Computed values

According to r2SCAN-D4//ωB97X-D3(BJ), the gas-phase ligand exchange Cu(acac)2 + AlCl3 → Cu(acac)Cl + Al(acac)Cl2 (acac: acetylacetonate) (remark: not checked against measurements) has a ΔH_rxn at 298 K of -121.3 kJ mol⁻¹.
According to r2SCAN+rVV10//PBE0-D3(BJ), the gas-phase reaction SiF2 → SiF + F has an enthalpy of reaction at 298 K of 639.8 kJ mol⁻¹.
At the ωB97M(2)//PBE0-D3(BJ) level, the gas-phase reaction Ga(NiPr2)3 → Ga(NHiPr)(NiPr2)2 + propene (remark: not checked against measurements) shows an enthalpy of reaction at 298 K of 46.3 kJ mol⁻¹.
According to r2SCAN+rVV10//PBE0-D3(BJ), the gas-phase reaction AlH2(Me-amd) → AlH2 + Me-amd (Me-amd: N,N'-dimethylacetamidinate) (remark: not checked against measurements) has an enthalpy of reaction at 298 K of 480.1 kJ mol⁻¹.
At the r2SCAN-D4//PBE0-D3(BJ) level, the gas-phase reaction SiH2(NMe2)2 + H2O → SiH2(NMe2)(OH) + HNMe2 (remark: not checked against measurements) shows an enthalpy of reaction at 298 K of -38.5 kJ mol⁻¹.
According to PBE0-D3(BJ), the gas-phase reaction Rh(hfac)(CO)2 + NH3 → Rh(NH2)(CO)2 + Hhfac (hfac: hexafluoroacetylacetonato) (remark: not checked against measurements) has an enthalpy of reaction at 298 K of 158.6 kJ mol⁻¹ and a ΔrS(298 K, 1 bar) of 56 J/(mol K).
At the CCSD(T)//PBE0-D3(BJ) level, the gas-phase reaction MoHCp(CO)3 → MoH(CO)3 + Cp (remark: not checked against measurements) shows an enthalpy of reaction at 298 K of 516.3 kJ mol⁻¹.
At the PBE0-D3(BJ)//ωB97X-D3(BJ) level, the gas-phase formation of SiH3SiH2I and SiH3I from SiH2I2 and Si2H6 by silylation (remark: not checked against measurements) shows a ΔH_rxn at 298 K of -2.5 kJ mol⁻¹.
At the rev-vdW-DF2//PBE0-D3(BJ) level, the gas-phase reaction CHCCHCCHCHO → CHCCHCCH + HCO (remark: not checked against measurements) shows an enthalpy of reaction at 298 K of 291.2 kJ mol⁻¹.
At the PBE0-D3(BJ) level, the gas-phase reaction TeEt2 → TeHEt + C2H4 (remark: not checked against measurements) shows an enthalpy of reaction at 298 K of 111.6 kJ mol⁻¹ and a ΔrS(298 K, 1 bar) of 164 J/(mol K).
According to r2SCAN-D4//ωB97X-D3(BJ), the gas-phase reaction Hf(CH3O)3Cp + B(OH)(OSiH3)2 → Hf(OB(OSiH3)2)(CH3O)3 + CpH (second reactant: a molecular model of boron's hydroxyl; surface modeled: silica) (remark: not checked against measurements) has a ΔH_rxn at 298 K of -2.1 kJ mol⁻¹.
At the ωB97M-V//PBE0-D3(BJ) level, the gas-phase reaction AsH2(SiMe3) → AsH + SiHMe3 (remark: not checked against measurements) shows an enthalpy of reaction at 298 K of 180.2 kJ mol⁻¹, a ΔrG (298 K, 1 bar) of 140 kJ mol⁻¹, a ΔrG (500 K, 1 bar) of 112 kJ mol⁻¹ and a ΔrG (700 K, 1 bar) of 85 kJ mol⁻¹.
At the ωB97M-V//ωB97X-D3(BJ) level, the gas-phase reaction CH3CH2SH + Si(OCH3)(OSiH3)3 → CH3OH + Si(OSiH3)3(SCH2CH3) (second reactant: a molecular model of a methoxy group; surface modeled: silica) (remark: not checked against measurements) shows a ΔH_rxn at 298 K of 58.8 kJ mol⁻¹, a Gibbs free energy of reaction at 100 °C and 1 bar of 70.6 kJ mol⁻¹, a Gibbs free energy of reaction at 200 °C and 1 bar of 73.8 kJ mol⁻¹, a Gibbs free energy of reaction at 300 °C and 1 bar of 76.9 kJ mol⁻¹ and a Gibbs free energy of reaction at 400 °C and 1 bar of 80.0 kJ mol⁻¹.
According to ωB97M-V//ωB97X-D3(BJ), Ru(CO)4 + CH3CH2I → Ru(C2H5)I(CO)4 (gas phase, oxidative addition) (remark: this method missed its lab check on transition metals' reaction enthalpies) has a ΔH_rxn at 298 K of -165.1 kJ mol⁻¹, a Gibbs free energy of reaction at 100 °C and 1 bar of -98.2 kJ mol⁻¹, a Gibbs free energy of reaction at 200 °C and 1 bar of -79.8 kJ mol⁻¹, a Gibbs free energy of reaction at 300 °C and 1 bar of -61.5 kJ mol⁻¹ and a Gibbs free energy of reaction at 400 °C and 1 bar of -43.3 kJ mol⁻¹.
At the PBE0-D3(BJ)//ωB97X-D3(BJ) level, the gas-phase reaction Al(CH3CH(CH3)O)(CH3)2 + Si(OH)(NH2)3 → Al(CH3CH(CH3)O)(OSi(NH2)3)(CH3) + CH4 (second reactant: a molecular model of a silanol on nitride; surface modeled: silicon nitride) (remark: not checked against measurements; the new group bends back onto the metal, which a surface may not allow) shows a ΔH_rxn at 298 K of -204.5 kJ mol⁻¹.
According to ωB97M(2)//PBE0-D3(BJ), the gas-phase reaction WCp2H2 + HF → WCpH2F + CpH (remark: not checked against measurements) has an enthalpy of reaction at 298 K of 151.7 kJ mol⁻¹.
According to ωB97M-V//PBE0-D3(BJ), the gas-phase reaction Sn(OEt)4 → Sn(OH)(OEt)3 + C2H4 (remark: not checked against measurements) has an enthalpy of reaction at 298 K of 57.6 kJ mol⁻¹, a ΔrG (298 K, 1 bar) of 5 kJ mol⁻¹, a ΔrG (500 K, 1 bar) of -33 kJ mol⁻¹ and a ΔrG (700 K, 1 bar) of -71 kJ mol⁻¹.
According to ωB97M-V//PBE0-D3(BJ), the gas-phase reaction Al(N(CH3)2)2I → Al(N(CH3)2)I + N(CH3)2 (remark: not checked against measurements) has an enthalpy of reaction at 298 K of 380.8 kJ mol⁻¹.
At the r2SCAN-D4//PBE0-D3(BJ) level, the gas-phase reaction GeH3(NEt2) → GeH3(NHEt) + C2H4 (remark: not checked against measurements) shows an enthalpy of reaction at 298 K of 76.5 kJ mol⁻¹.
According to RPBE//PBE0-D3(BJ), the gas-phase reaction Zn(C2H5)(dmap) → ZnH(C2H5) + CH3N(CH3)CH2C(CH3)O (dmap: 1-dimethylamino-2-propoxide) (remark: not checked against measurements) has an enthalpy of reaction at 298 K of 82.7 kJ mol⁻¹.
At the ωB97M-V//PBE0-D3(BJ) level, the gas-phase reaction Ir(thd)(cod) + NH3 → Ir(NH2)(cod) + Hthd (cod: 1,5-cyclooctadiene, thd: 2,2,6,6-tetramethyl-3,5-heptanedionato) (remark: not checked against measurements; a species has a lower, rearranged form) shows an enthalpy of reaction at 298 K of 183.6 kJ mol⁻¹, a ΔrG (298 K, 1 bar) of 164 kJ mol⁻¹, a ΔrG (500 K, 1 bar) of 150 kJ mol⁻¹ and a ΔrG (700 K, 1 bar) of 135 kJ mol⁻¹.
According to CCSD(T)//ωB97X-D3(BJ), the gas-phase ligand exchange MoF5 + AlH3 → MoHF4 + AlH2F (remark: not checked against measurements) has a ΔH_rxn at 298 K of -108.4 kJ mol⁻¹.
According to CCSD(T)//ωB97X-D3(BJ), the exchange reaction In(CH3)3(g) + Al(CH3)2Cl(g) → In(CH3)2Cl(g) + Al(CH3)3(g) (remark: not checked against measurements) has a ΔH_rxn at 298 K of 13.8 kJ mol⁻¹.
At the r2SCAN-D4//ωB97X-D3(BJ) level, the gas-phase silylation MoCl4 + SiHCl3 → Mo(SiCl3)Cl3 + HCl (remark: not checked against measurements) shows a ΔH_rxn at 298 K of 77.7 kJ mol⁻¹.
At the ωB97M-V//ωB97X-D3(BJ) level, the exchange reaction SiHCl3(g) + SiH2Cl2(g) → SiCl4(g) + SiH3Cl(g) (remark: not checked against measurements) shows a ΔH_rxn at 298 K of 6.4 kJ mol⁻¹, a Gibbs free energy of reaction at 100 °C and 1 bar of 13.5 kJ mol⁻¹, a Gibbs free energy of reaction at 200 °C and 1 bar of 15.4 kJ mol⁻¹, a Gibbs free energy of reaction at 300 °C and 1 bar of 17.3 kJ mol⁻¹ and a Gibbs free energy of reaction at 400 °C and 1 bar of 19.2 kJ mol⁻¹.
At the r2SCAN-D4//PBE0-D3(BJ) level, the gas-phase reaction CH3CHNH → CH2CHNH + H (remark: not checked against measurements) shows an enthalpy of reaction at 298 K of 359.0 kJ mol⁻¹.
According to ωB97M-V//PBE0-D3(BJ), the gas-phase reaction Pb(OtBu)2 → Pb(OH)(OtBu) + Me2C=CH2 (remark: not checked against measurements) has an enthalpy of reaction at 298 K of 59.2 kJ mol⁻¹, a ΔrG (298 K, 1 bar) of 3 kJ mol⁻¹, a ΔrG (500 K, 1 bar) of -37 kJ mol⁻¹ and a ΔrG (700 K, 1 bar) of -77 kJ mol⁻¹.
At the r2SCAN-D4//PBE0-D3(BJ) level, the gas-phase reaction AsH2(NiPr2) → AsH3 + iPrN=CMe2 (remark: not checked against measurements) shows an enthalpy of reaction at 298 K of 20.7 kJ mol⁻¹.
At the r2SCAN-D4//PBE0-D3(BJ) level, the gas-phase reaction Sn(OiPr)4 + NH3 → Sn(NH2)(OiPr)3 + iPrOH (remark: not checked against measurements) shows an enthalpy of reaction at 298 K of 35.7 kJ mol⁻¹.
According to PW6B95-D3(BJ)//ωB97X-D3(BJ), the gas-phase ligand exchange Ru(EtCp)2 + AlH3 → RuH(EtCp) + AlH2(EtCp) (remark: not checked against measurements) has a ΔH_rxn at 298 K of 268.9 kJ mol⁻¹.
According to ωB97M(2)//PBE0-D3(BJ), the gas-phase reaction AlH2(CH2CHCH2) → AlH2 + CH2CHCH2 (remark: not checked against measurements) has an enthalpy of reaction at 298 K of 296.7 kJ mol⁻¹.
At the r2SCAN-D4//ωB97X-D3(BJ) level, the gas-phase oxidative addition Ir(MeCp) + Si2H6 → Ir(MeCp)(SiH3)2 (remark: the same calculation in ωB97M-V missed its lab check on transition metals' reaction enthalpies; strong spin-orbit coupling is left out) shows a ΔH_rxn at 298 K of -355.3 kJ mol⁻¹.